| formula | space group | case | theory | remark | result |
|---|---|---|---|---|---|
| amorphous In-Ga-Zn oxide (In:Ga:Zn = 10:1:1) | - | In atom (bonded to 5 O at 2.03 to 2.20 Å), defect-free, quenched sample 4 | r²SCAN | such values missed their lab check, which had only other elements; a learned potential made the glass | ¹¹⁵In NQCC (C_Q) -190 MHz; EFG asymmetry parameter η 0.77 |
| COH* → CO* + H* on the Si-terminated tetragonal MoSi2(112) surface | - | - | optB88-vdW//rev-vdW-DF2 | not checked against measurements | reaction energy for separately adsorbed reactants and products -0.47 eV |
| bare TiN(100) | - | reaction W(CO)6 → W(CO)5* + CO* at a full inhibitor layer of butanethiol (bound by BuSH → C4H9S* + ½ H2; 5.6 per nm²), less one molecule per cell,, 1.78 nm² cell, gas at 10 Pa | transition-state theory on rev-vdW-DF2//r2SCAN+rVV10 | not checked against measurements; a structure isn't fully relaxed; an unconfirmed saddle; the reference layer relaxed to a lower form; with estimated vibrations | activation energy of the reaction from the adsorbed state, from the local Arrhenius slope at 250 °C 3.00 eV; log10 of the rate constant from the adsorbed state in s⁻¹ at 250 °C -18.1; log10 of the forward turnover frequency in s⁻¹ at 250 °C, neglecting the reverse reaction -28.0 |
| gaseous Pt(CO)2(OH2) | - | name: aquadicarbonylplatinum | B2GP-PLYP-D3(BJ)//ωB97X-D3(BJ) | not checked against measurements | vertical ionization potential 9.01 eV; E(neutral) − E(anion) with both at the neutral equilibrium geometry 0.32 eV; EA (adiabatic, anion made up of loosely associated fragments) 1.18 eV; VDE of the anion (dissociated into weakly bound fragments) 1.31 eV |
| Ni2Si | Pnma, orthorhombic | freestanding nanowire (growth direction [010], diameter 0.57 nm), 9 atoms per repeat, as Ni6Si3, 300 K, current along the wire | r²SCAN | not checked against measurements; another spin state competes | ballistic conductance at E − EF = -0.2 eV 2.47 G₀; ballistic conductance at E − EF = -0.1 eV 3.03 G₀; ballistic conductance at E − EF = +0.1 eV 1.40 G₀; ballistic conductance at E − EF = +0.2 eV 3.44 G₀ |
| amorphous SiO2 with 2.1 OSiMe3 and 2.1 OH per nm² | - | C atom (in CH2O2; bonded to H and 2 O, and to C of the surface) of reacted HCOOH (turned into C2H5O2 (with CH3 from the slab, on Si)), coverage 0.69 per nm² | HSE06 ΔSCF on r2SCAN+rVV10 geometries | its lab check passed, but had no case like this; one small patch, and a learned potential made the glass; the surface is metastable, as it has a lower form; other products may be lower | BE(C 1s) relative to E_vac of the surface prior to adsorption (single-line experimental calibration) 292.72 eV |
| single O2 molecule in an interstitial position in low-density (4.75 g/cm³) amorphous InGaZnO4 | - | at a site beside a void where it rests at charge 0 as a triplet O2 molecule, with O bonded to no metal, and O bonded to no metal | HISS | a learned potential made the glass; not checked against measurements, and a related check on crystals missed; one site in one model | (0/-) thermodynamic transition level below the conduction band edge 0.80 eV |
| GaN:Si (P63mc, [Si] = 2.7×10²¹ cm⁻³, 6.25% of Ga sites) | - | periodic array of neutral dopants, at the undoped r2SCAN lattice, no spin-orbit coupling | r²SCAN | the same calculation in HSE06 missed its lab check | calculated bandgap shift upon doping, measured between the host-like band edges -0.085 eV |
| amorphous In-Ga-Zn oxide (In:Ga:Zn = 3:1:1) | - | In atom (with a share of the trapped electrons; neighbours O at 2.15, 2.15 and 2.38 Å; nearest metal In at 3.22 Å; 2.46 Å from the defect) at an O vacancy holding one H (charge -1; as H on metal; the missing O was bonded to 2 In and 1 Ga; nearest metals Ga at 1.9 Å, In at 2.2 Å, In at 2.5 Å, In at 3.5 Å and In at 3.7 Å) | r2SCAN ΔSCF | not checked against measurements; a learned potential made the glass; it may ionize in a larger cell; metals trap two of the electrons, and in HSE06 such forms are almost never as stable as charge +1; without the cell's charged background, about 0.2 eV higher per unit of positive charge | EB(In 3d) − ⟨EB(In 3d, defect-free film)⟩ -0.98 eV |
| elementary step MoO3* + * → MoO2* + O* on Mo(110) | - | - | harmonic transition-state theory on r2SCAN+rVV10//rev-vdW-DF2 | the same calculation in rev-vdW-DF2 missed its lab check on barriers | log10(kf/s⁻¹) at 200 °C 10.5; log10(kf/s⁻¹) at 300 °C 10.8; log10(kf/s⁻¹) at 400 °C 11.1; log10 of the reverse reaction rate per site in s⁻¹ at unit coverages and 300 °C 3.3; log10 of the reactive sticking coefficient at 300 °C 0.0 |
| gaseous Ni(CH2CHCH2)Cl | - | - | PBE0-D3(BJ)//ωB97X-D3(BJ) | - | singlet–triplet gap (ET − ES) 23.6 kJ/mol |
| gas-phase dissociative ionization e⁻ + Ta(NtBu)(OH) → Ta(NtBu) + OH⁺ + 2 e⁻ | - | - | B2GP-PLYP-D3(BJ)//ωB97X-D3(BJ) | not checked against measurements | thermochemical threshold at 0 K 18.00 eV |
| B2 MgLu | - | r2SCAN structure | HSE06 + Boltzmann transport with a constant mean free path | the same calculation in r2SCAN missed its lab check; the mean Hall coefficient's sign depends on the scattering that is assumed | apparent Hall density at T = 295 K based on the magnitude of the average RH 53.4 ×10²² cm⁻³; Hall mobility per nanometre of carrier mean free path (T = 295 K) 0.102 cm²/(V s) |
| amorphous oxide with a metal composition of In:Ga:Zn = 2:1:3 | - | O atom (bonded to 2 In and 2 Zn; to 1 In and 2 Zn without the defect; 3.07 Å from the defect) at interstitial H (charge -1; as H on metal; nearest metals Zn at 1.6 Å, Zn at 1.7 Å, In at 2.9 Å, In at 3.1 Å and Zn at 3.3 Å) | HSE06 on r2SCAN geometries | such values missed their lab check; a learned potential made the glass; usually not the lowest form at this charge | nuclear quadrupole coupling constant C_Q of ¹⁷O -2.64 MHz |
| reaction HCl* + O* → OH* + Cl* on Si-terminated C54-TiSi2(111) | - | - | harmonic transition-state theory on rev-vdW-DF2 | this method missed its lab check on barriers | log10 of the reverse reaction rate per site in s⁻¹ at unit coverages and 300 °C 9.7 |
| amorphous oxide with a metal composition of In:Ga:Zn = 4:2:3 | - | O atom (bonded to 3 In and 1 Zn at 1.96 to 2.22 Å), defect-free, quenched sample 6 | HSE06 on r2SCAN geometries | such values missed their lab check; a learned potential made the glass | nuclear quadrupole coupling constant C_Q of ¹⁷O 2.29 MHz |
| ferroelectric TaLiO3 | R3c, rhombohedral | Gd substitutional on Li | r²SCAN | this charge state isn't settled | shortest Gd–O bond length, q = +1 2.17 angstrom; Gd dopant offset from the lattice site at q = +1 0.40 angstrom |
| antipolar orthorhombic (Pbca) Hf0.5Zr0.5O2 with Mg on 3.12% of the cation sites and compensating vacancies on 1.56% of the O sites | - | clamped to the polar phase's (001) plane at -3% biaxial strain, in its own lowest orientation, one quasi-random Zr16Hf15MgO63 cell | r²SCAN | not checked against measurements | calculated electronic band gap (counting any defect levels) 4.39 eV |
| Hf0.5Zr0.5O2 + 6.25 at.% Ge (cation basis), orthorhombic Pbca, antipolar | - | clamped to the polar phase's (111) plane at -1% biaxial strain, in its own lowest orientation, one quasi-random Hf15Zr15Ge2O64 cell | PBEsol | not checked against measurements | calculated electronic band gap (counting any defect levels) 3.41 eV |
| Ba3Ti2O7 member of the Ruddlesden-Popper homologous series | - | stress-free, space group Fmm2, the ideal Ruddlesden-Popper cell's axes a ≤ b | r2SCAN+rVV10 | not checked against measurements; functionals disagree on how polar it is | average Ti polar off-centering along a 0.089 angstrom; mean polar off-centring of titanium along the b axis 0.089 angstrom; mean Ti polar displacement ⟨uc⟩ 0.000 angstrom |
| protolytic elimination of H2 from SiH3N(CH3)2 + HCl to form SiH2ClN(CH3)2 in the gas phase | - | - | ωB97X-D3(BJ) | - | length of the reacting Si–H bond in the first reactant 1.49 angstrom; Si–H Mayer bond order in the first reactant (reacting bond) 0.95; Si Hirshfeld charge (first reactant) 0.34 e; reacting H-Cl bond distance in reactant 2 1.28 angstrom; Mayer's bond order for the reacting hydrogen-chlorine bond in the second-listed reactant 0.99 |
| ZnMe2 adsorbed on amorphous HfO2 with 6.7 OH per nm² | - | coverage 0.84 per nm², intact | HSE06-D3//r2SCAN+rVV10 | not checked against measurements; one small patch, and a learned potential made the glass | adsorption energy E_ads (negative = exothermic) -0.88 eV |
| elementary step AlHCl2* + * → AlCl2* + H* on Ni(111) | - | - | harmonic transition-state theory on r2SCAN+rVV10//rev-vdW-DF2 | the same calculation in rev-vdW-DF2 missed its lab check on barriers; the saddle is mainly another motion than the bond's breaking | log10(kf/s⁻¹) at 200 °C 11.3; log10(kf/s⁻¹) at 300 °C 11.6; log10(kf/s⁻¹) at 400 °C 11.8; log10 of the reverse reaction rate per site in s⁻¹ at unit coverages and 300 °C 5.6; log10 of the reactive sticking coefficient at 300 °C 0.0 |
| Hf0.5Zr0.5O2:(Ta,N) in the polar Pca2₁ phase, 6.25% cation-site Ta and 3.12% anion-site N | - | stress-free, one quasi-random Hf15Zr15Ta2O62N2 cell, lowest unconstrained path found for polarization reversal in 32 formula units | r2SCAN+rVV10 | - | volume per cation at the transition state 33.58 Å³; calculated electronic band gap (at the transition state) 4.16 eV |